Computed values

tetragonal Ta3Ge2(100) surface (space group #127), t_film = 3.4 Å by PBEsol -> γ_surf 2.5 J/m²
BaGaAl (space group P4/nmm), (100) surface, 11.1 Å film by PBEsol -> γ_surf 0.8 J/m²
monoclinic beryllium diphosphide(100) surface (space group #14), t_film = 7.9 Å by PBEsol -> γ_surf 0.8 J/m²
tetragonal BaMgAu2Zn(100) surface (space group #119), t_film = 4.3 Å by LDA (remark: doubtful: it includes the strain energy of another functional's geometry) -> γ_surf 1.1 J/m²
monoclinic Ge2SeTe(010) surface (space group #8), t_film = 6.1 Å by vdW-DF3-opt2 (remark: doubtful: it includes the strain energy of another functional's geometry) -> γ_surf 0.5 J/m²
hexagonal CaScB4(11-20) surface (space group #191), t_film = 7.9 Å by PET-OMAD-S (machine-learned potential) -> γ_surf 2.2 J/m²
Fe2Rh2Pt5 (space group Fmmm), (001) surface, 11.5 Å film by BEEF-vdW (remark: doubtful: it includes the strain energy of another functional's geometry) -> γ_surf 2.0 J/m²
Ti3ZnAl (space group Cmcm), (010) surface, 10.3 Å film by PBEsol -> γ_surf 2.5 J/m²